First-principles data

With PBEsol, we obtain for NbZn₂Tl (P4/mmm, no. 123) a density of states N(E) averaged over approximately EF ± 0.2 eV of 0.255 states/eV per atom, a Fermi velocity averaged over the Fermi surface of 6.340 10⁵ m/s, a Hill-averaged shear modulus GH of 66.73 GPa, an isotropic Young's modulus in the Voigt–Reuss–Hill (VRH) scheme of 169.9 GPa, an elastic tensor component C11 of 202.8 GPa and an elastic tensor component C12 of 104.5 GPa.